* am-InGaZnO$_{4}$, Zn atom (with a share of the trapped electrons; neighbours O at 2.03, 2.04 and 2.13 Å; nearest metal Ga at 2.56 Å; 1.8 Å from the defect) at an O vacancy (charge 0; the missing O was bonded to 1 In, 1 Ga and 1 Zn; nearest metals Ga at 1.7 Å, Zn at 1.8 Å, In at 2.4 Å, Zn at 3.2 Å and In at 3.4 Å): LAK on r2SCAN geometries (remark: such values missed their lab check; a learned potential made the glass) electric quadrupole interaction constant C_Q(⁶⁷Zn) 15.9 MHz, electric-field-gradient (EFG) asymmetry η 0.03